r2SCAN predicts that a neutral Cu vacancy (next to 6 Ag and 6 Cu) in Ag<sub>2</sub>Cu<sub>7</sub> (P-31m) (27-site supercell) has an average outward displacement of the defect's nearest neighbors of -0.009 angstrom and a displacement d<sub>max</sub> of the most displaced host atom of 0.028 angstrom.
r2SCAN predicts that a neutral Sc vacancy (14-fold site) in Sc<sub>9</sub>Ga<sub>3</sub>O<sub>2</sub> (P-3m1) (28-site supercell) has an average outward displacement of the defect's nearest neighbors of 0.073 angstrom and a displacement d<sub>max</sub> of the most displaced host atom of 0.284 angstrom.
r2SCAN predicts that a neutral N vacancy (site 1 of 2) in Hf<sub>4</sub>CN<sub>3</sub> (P4/mmm) (32-site supercell) has an average outward displacement of the defect's nearest neighbors of 0.010 angstrom and a displacement d<sub>max</sub> of the most displaced host atom of 0.026 angstrom.
HSE06 predicts that a neutral S vacancy (site 1 of 6) in Zn<sub>4</sub>S<sub>3</sub>Se (Cm) (32-site supercell) has an average outward displacement of the defect's nearest neighbors of -0.100 angstrom and a displacement d<sub>max</sub> of the most displaced host atom of 0.689 angstrom.
r2SCAN gives a neutral Co vacancy in TaCoSi (Pnma) (24-site supercell) an average outward displacement of the defect's nearest neighbors of -0.021 angstrom and a displacement d<sub>max</sub> of the most displaced host atom of 0.164 angstrom.
r2SCAN predicts that a neutral Si-on-Ge antisite defect (site 4 of 8) in SiGe (R3m) (48-site supercell) has an average outward displacement of the defect's nearest neighbors of -0.034 angstrom and a displacement d<sub>max</sub> of the most displaced host atom of 0.035 angstrom.
r2SCAN predicts that a neutral Hg-on-Cd antisite defect (site 3 of 6) in Cd<sub>6</sub>HgSe<sub>7</sub> (R3m) (42-site supercell) has an average outward displacement of the defect's nearest neighbors of 0.021 angstrom and a displacement d<sub>max</sub> of the most displaced host atom of 0.022 angstrom.
r2SCAN gives a neutral Pb-on-Sc antisite defect in full-Heusler ScPd<sub>2</sub>Pb (32-site supercell) an average outward displacement of the defect's nearest neighbors of 0.127 angstrom and a displacement d<sub>max</sub> of the most displaced host atom of 0.127 angstrom.
r2SCAN gives a neutral Te-on-Hg antisite defect in CsRbHgTe (F-43m) (32-site supercell) an average outward displacement of the defect's nearest neighbors of -0.073 angstrom and a displacement d<sub>max</sub> of the most displaced host atom of 0.268 angstrom.
HSE06 gives a neutral Ga vacancy (site 4 of 4) in ScGa<sub>4</sub>Al<sub>3</sub>N<sub>8</sub> (Cm) (32-site supercell) an average outward displacement of the defect's nearest neighbors of 0.148 angstrom and a displacement d<sub>max</sub> of the most displaced host atom of 0.162 angstrom.
r2SCAN gives a neutral Ta vacancy in LaTa<sub>2</sub>N<sub>4</sub> (Cmcm) (42-site supercell) an average outward displacement of the defect's nearest neighbors of 0.162 angstrom and a displacement d<sub>max</sub> of the most displaced host atom of 0.255 angstrom.
r2SCAN gives a neutral Ni-on-Mg antisite in Mg4RhNi (I422) (24-atom cell) an average outward displacement of the defect's nearest neighbors of -0.064 angstrom and a displacement d<sub>max</sub> of the most displaced host atom of 0.196 angstrom.